First-principles data

## As4Sr3Zn2 (space group C2/m)
r²SCAN results
luminous transmittance in daylight (200 nm film): 4 %
plasmonic quality factor −ε1/ε2 at 555 nm: 0.00
power reflection coefficient at 555 nm: 36 %
reflectivity difference ΔR between polarisations at λ = 555 nm: 4 points